Simulation summary

1. tetragonal LiAg3Cl4 (I-42m, no. 121): GFN1-xTB (tight binding) hole eff. mass (directional harmonic avg.) 2.774 mₑ, polycrystalline shear modulus in the Voigt-Reuss-Hill approximation 5.37 GPa, modulus of elasticity (Hill average) 15.38 GPa, single-crystal elastic constant C11 42.52 GPa, single-crystal elastic constant C12 36.31 GPa, single-crystal elastic constant C13 35.81 GPa
2. RuFeIrSi (F-43m), (110) surface, 6.2 Å film: PBEsol+DMFT largest long-lived d-shell local moment in the paramagnetic state 2.809 μB, highest instantaneous on-site magnetic moment of the d electrons 2.967 μB
3. orthorhombic SrCaZnP2 (Cmc21, no. 36): r2SCAN calculated bandgap 1.17 eV
4. orthorhombic MoCuAl2 (Cmmm, no. 65), neutral Al_Mo, 32-site supercell: HSE06 density of states N(E) averaged over approximately EF ± 0.4 eV 0.297 states/eV per atom
5. ZrW2O8 (P-3m1), sheet, 2 layers: r2SCAN+D3(BJ) cleaving energy 0.56 J/m2
6. monoclinic Sc3SeTe2 (C2/m, no. 12): HSE06 calculated bandgap 0.00 eV
7. Pt4Cu2Al9 (P3m1), neutral Pt vacancy (site 3 of 4), 45-atom cell: r2SCAN+D3(BJ)-ATM+SOC density of states N(E) averaged over approximately EF ± 0.4 eV 0.205 states/eV per atom
8. tetragonal MoCo2Pt (I-4m2, no. 119), (100)-oriented surface, film thickness 3.7 Å: PBEsol surface energy 2.91 J/m2
9. orthorhombic ordered Hg0.4Zn0.6S0.4Te0.6 (Imm2, no. 44): PET-OMat-S+D3(BJ) (machine-learned potential) (remark: without LO-TO splitting) highest-frequency Γ mode without LO–TO splitting 271 cm⁻¹
10. rhombohedral CsO3Br (R3m, no. 160), (11-20)-oriented surface, film thickness 16.1 Å: PBEsol+D3 E_vac − E_VBM 6.17 eV
11. MgCd2Zn5O8 (Pm), neutral Zn vacancy (site 2 of 5), 32-atom cell: optPBE-vdW (remark: doubtful: the moment doesn't fit the electron count, so bands are partly filled on this k-mesh) total magnetic moment per cell 1.754 μB, highest spin moment of any atom 0.274 μB
12. orthorhombic Cr4N (Fdd2, no. 43), (010)-oriented surface, film thickness 9.2 Å: r2SCAN surface energy 2.94 J/m2
13. monoclinic ScHf3Te8 (C2/m, no. 12), neutral Sc_i, 24-site supercell: r2SCAN+D3(BJ) density of states N(E) averaged over approximately EF ± 0.4 eV 0.234 states/eV per atom
14. MgLaNiAl, (110) slab, ~8 Å thick, indexed on the ordered crystal's axes: TASK work function Φ 3.90 eV
15. orthorhombic Sr2Al2O5 (Ima2, no. 46): PBEsol atomic volume 12.4 Å³ per atom
16. CaLa2Ru (C2/m): PET-MAD-S 1.6 (machine-learned potential) atomic volume 31.5 Å³ per atom
17. tetragonal YB4 (P4/mbm, no. 127), Ta_Y, 1 in every 8 substituted: r2SCAN+SOC density of states N(E) averaged over approximately EF ± 0.4 eV 0.126 states/eV per atom
18. orthorhombic LaVO3, H_O (5-fold site), 1 in every 24 substituted: r2SCAN (remark: not the ground state) density of states N(E) averaged over approximately EF ± 0.4 eV 0.289 states/eV per atom, spin polarization near the Fermi level 99.95 %, total magnetic moment per cell 17 μB, highest spin moment of any atom 1.681 μB
19. monoclinic PtAg3 (C2/m, no. 12), (010)-oriented surface, film thickness 4.2 Å: LDA work function Φ 4.67 eV
20. rhombohedral V2AlC (R3m, no. 160): PBEsol θD^el 760.7 K; vs observed: V2AlC (211 MAX phase, P63/mmc): Debye temperature 696 K (from elastic constants)
21. ScCuSSe (C2/m), (110) surface, 10.7 Å film: LDA EA 4.34 eV
22. Hf2CSn (R-3m), neutral Hf interstitial, 28-atom cell: r2SCAN density of states N(E) averaged over approximately EF ± 0.4 eV 0.422 states/eV per atom
23. tetragonal Zr4FeAg (P4/mcc, no. 124): PET-OMat-S (machine-learned potential) lowest zone-centre optic mode frequency (negative when imaginary) 77.84 cm⁻¹
24. AgTaO3 (R-3c): HSE06 calculated maximum bandgap in the neighbourhood of the Fermi energy 3.309 eV, calculated highest occupied to lowest unoccupied eigenvalue gap 3.309 eV